DFT results

Mg2CdSn3O6 [Cm], neutral O vacancy (site 3 of 3), 48-atom cell, from the pure elements
functional: LDA
remark: doubtful: it includes the strain energy of another functional's geometry
formation energy: 4.42 eV

Sn5Ge11 [P1], neutral Ge vacancy (site 11 of 11), 48-atom cell, Ge-rich
functional: LDA
remark: doubtful: it includes the strain energy of another functional's geometry
formation energy: 0.84 eV

rhombohedral Hf2WCr3 [R-3m, rhombohedral], V(Cr) (q = 0), 24-atom host supercell, chemical potentials taken from the elemental phases
functional: BEEF-vdW
remark: doubtful: it includes the strain energy of another functional's geometry
formation energy: 3.49 eV

rhombohedral Ti2TaNbC3 [R3m, rhombohedral], Nb(i) (q = 0), 28-atom host supercell, chemical potentials taken from the elemental phases
functional: r²SCAN+SOC
remark: doubtful: it includes the strain energy of another functional's geometry
formation energy: 5.13 eV